Calculated properties

Sn2GeSeTe2 (P3m1), Bi substituting for Te (6-fold site), 1 in 8 | PET-OMAD-S (machine-learned potential) | substitution energy: 0.89 eV
beta-Si$_{3}$N$_{4}$(0001) surface, film 7.3 angstroms in thickness | PBE0@PBE | calculated band gap: 3.95 eV; vs measured: bulk Si3N4 (amorphous): band gap = 5.0 eV (approximate value)
Mn$_{2}$SSe (R$\bar{3}$m, No. 166), I on the Se site ($\mathrm{I_{Se}}$), 1 out of 7 | GGA-PBEsol (remark: doubtful) | net spin moment of the cell: 0.002 μB | largest spin moment on one atom: 3.905 μB
ScCu$_{2}$N$_{2}$Cl (P$\bar{6}$m2, No. 187) | GGA-PBEsol | lowest optical phonon at the zone centre (negative if imaginary): 48.38 cm⁻¹